Computed values

r2SCAN predicts that Ni3FeSe4 (P-43m) has an ε_misfit on Ge(001) (best match with symmetry retained) of 5.5 %, a minimum matching area on Ge(001) within 2% lattice mismatch of 145 Å², a lattice mismatch strain with Ge(001) for the best simple match that retains symmetry of 5.5 % and an in-plane strain for the best simple epitaxial match to the germanium (001) substrate of 5.5 %.
r2SCAN gives GdVO4 (I41/amd) an ε_misfit on Ge(001) (best match with symmetry retained) of 11.2 %, a minimum matching area on Ge(001) within 2% lattice mismatch of 193 Å², a lattice mismatch strain with Ge(001) for the best simple match that retains symmetry of 11.2 % and an in-plane strain for the best simple epitaxial match to the germanium (001) substrate of 11.2 %.